DFT results

PET-OMat-S (machine-learned potential) predicts that zinc incorporated on the nickel sublattice (Zn_Ni) (site 2 of 2) in monoclinic ruthenium cobalt nickel silicide RuCoNi2Si8 (P2/m, monoclinic) (1-in-4 replacement) has an energy of substitution of 2.41 eV.

SevenNet-l3i5 (machine-learned potential) gives bismuth incorporated on the germanium sublattice (Bi_Ge) (site 4 of 6) in monoclinic Ge6Si (C2/m, monoclinic) (1-in-36 replacement) an energy of substitution of 0.86 eV.

r2SCAN predicts that platinum incorporated on the copper sublattice (Pt_Cu) (next to 2 Al, 4 Co and 8 Cu) in tetragonal CoCu2Al intermetallic (P4mm, tetragonal) (1-in-16 replacement) (remark: doubtful: it includes the strain energy of another functional's geometry) has an energy of substitution of -0.54 eV.

PET-OMat-S (machine-learned potential) predicts that barium incorporated on the potassium sublattice (Ba_K) in double perovskite Cs2KAgF6 (1-in-4 replacement) has an energy of substitution of -4.14 eV.

PET-OMat-S (machine-learned potential) predicts that indium incorporated on the lithium sublattice (In_Li) in cubic LiMg2Ga intermetallic (Fm-3m, cubic) (1-in-8 replacement) has an energy of substitution of 0.65 eV.

PET-OMat-S (machine-learned potential) predicts that yttrium incorporated on the tantalum sublattice (Y_Ta) in a sheet of tantalum tin sulfide TaSnS4 (1-in-6 replacement) has an energy of substitution of -1.89 eV.

PBE predicts that arsenic incorporated on the carbon sublattice (As_C) in rhombohedral Al2CS (R3m, rhombohedral) (1 in every 7, with -2% equibiaxial strain parallel to (0001) in the ordered crystal's frame) has an energy of substitution of 0.53 eV.

revTPSS predicts that cadmium incorporated on the vanadium sublattice (Cd_V) in rhombohedral vanadium aluminum oxide VAl3O6 (R3, rhombohedral) (1-in-4 replacement) (remark: doubtful: it includes the strain energy of another functional's geometry) has an energy of substitution of 2.42 eV.

PBEsol gives vanadium incorporated on the tungsten sublattice in trigonal tantalum tungsten molybdenum nitride TaWMoN3 (P3m1, trigonal) (1-in-4 replacement) an energy of substitution of -2.41 eV.

PBE+D3(BJ) gives bismuth incorporated on the sulfur sublattice (Bi_S) (site 1 of 4) in hexagonal tungsten zirconium sulfide W3ZrS8 (P-6m2, hexagonal) (1-in-24 replacement) an energy of substitution of 2.88 eV.

SevenNet-0 (machine-learned potential) predicts that arsenic incorporated on the selenium sublattice (As_Se) in NaCl-type calcium monoselenide (1-in-16 replacement) has an energy of substitution of 2.28 eV.

PBE gives zinc incorporated on the gallium sublattice (Zn_Ga) in corundum-type gallia (1-in-16 replacement) an energy of substitution of 2.88 eV.

SevenNet-0 (machine-learned potential) gives P substituting for C (next to 3 Hf and 3 Ti) in Hf3TiC4 (R-3m) (1 in 16) an energy of substitution of -0.35 eV.

WC gives Br substituting for Cl in LaCl3 (P-3) (1 in 18) (remark: doubtful: it includes the strain energy of another functional's geometry) an energy of substitution of 0.46 eV.

PBE+D4 predicts that arsenic incorporated on the phosphorus sublattice (As_P) in tetragonal ordered GaSb0.5P0.5 (P-4m2, tetragonal) (1-in-8 replacement) (remark: doubtful: it includes the strain energy of another functional's geometry) has an energy of substitution of 0.10 eV.

PBE predicts that arsenic incorporated on the selenium sublattice (As_Se) in rhombohedral CdHgSeTe (R3m, rhombohedral) (1-in-7 replacement) has an energy of substitution of 1.42 eV.

PBEsol gives zirconium incorporated on the tantalum sublattice (Zr_Ta) in M'-yttrium orthotantalate (1-in-4 replacement) an energy of substitution of 1.25 eV.

PBE predicts that tin incorporated on the antimony sublattice (Sn_Sb) (next to 1 Se and 5 Te) in a sheet of Bi2Sb2SeTe5 (1-in-4 replacement) (remark: doubtful: it includes the strain energy of another functional's geometry) has an energy of substitution of 0.00 eV.

optB88-vdW predicts that In substituting for Al (next to 9 Al and 5 Ru) in Ru2Al3 (I4/mmm) (1 in 27) (remark: doubtful: it includes the strain energy of another functional's geometry) has an energy of substitution of 2.15 eV.

PBE+D3(BJ) predicts that Sb substituting for Se in MoSSe (P-6m2) (1 in 8) has an energy of substitution of 1.91 eV.

PBEsol gives gallium incorporated on the zinc sublattice (Ga_Zn) (site 2 of 2) in tetragonal Zn3P2S8 (P-4n2, tetragonal) (1-in-6 replacement) an energy of substitution of 1.62 eV.

PBE+D3 gives lead incorporated on the indium sublattice (Pb_In) in rhombohedral InGaAsBi (R3m, rhombohedral) (1-in-7 replacement) (remark: doubtful: it includes the strain energy of another functional's geometry) an energy of substitution of 0.81 eV.

LDA predicts that As substituting for Ge in TaGe2 (P3212) (1 in 18) (remark: doubtful: it includes the strain energy of another functional's geometry) has an energy of substitution of 0.10 eV.

PBE+D4 predicts that tellurium incorporated on the arsenic sublattice (Te_As) in tetragonal Mg2AsH (P4/mmm, tetragonal) (1-in-8 replacement) has an energy of substitution of 0.19 eV.

PBE+D3 predicts that chlorine incorporated on the sulfur sublattice (Cl_S) in orthorhombic antimony sulfide bromide (SbSBr) (Pnma, orthorhombic) (1-in-8 replacement) (remark: doubtful: it includes the strain energy of another functional's geometry) has an energy of substitution of 0.45 eV.

SCAN predicts that germanium incorporated on the silicon sublattice (Ge_Si) (site 2 of 2) in monoclinic Mg4SnSi3N8 (C2, monoclinic) (1-in-6 replacement) (remark: doubtful: it includes the strain energy of another functional's geometry) has an energy of substitution of 2.39 eV.

MACE-MPA-0 (machine-learned potential) predicts that silver incorporated on the magnesium sublattice (Ag_Mg) (site 2 of 3) in rhombohedral magnesium aluminum oxide Mg3Al2O6 (R3m, rhombohedral) (1-in-12 replacement) has an energy of substitution of 4.33 eV.

PBE predicts that iron incorporated on the magnesium sublattice (Fe_Mg) in hexagonal magnesium diboride (1-in-8 replacement) has an energy of substitution of 0.25 eV.

r2SCAN predicts that Ti substituting for Ta (next to 6 C) in TaMoCN (P3m1) (1 in 8) (remark: doubtful: the cell isn't fully relaxed) has an energy of substitution of -0.53 eV.

PET-OMat-S (machine-learned potential) predicts that antimony incorporated on the germanium sublattice (Sb_Ge) in trigonal ordered Si1.5Ge0.5C (P3m1, trigonal) (1-in-4 replacement) has an energy of substitution of 1.63 eV.

PET-OMat-S (machine-learned potential) predicts that indium incorporated on the iron sublattice (In_Fe) in CdI2-type ferrous iodide (1-in-8 replacement) (remark: doubtful: it includes the strain energy of another functional's geometry) has an energy of substitution of -1.16 eV.

PET-OMat-S (machine-learned potential) predicts that tin incorporated on the titanium sublattice (Sn_Ti) in rhombohedral ordered Zr0.5Ti0.5N (R-3m, rhombohedral) (1-in-7 replacement) has an energy of substitution of 6.03 eV.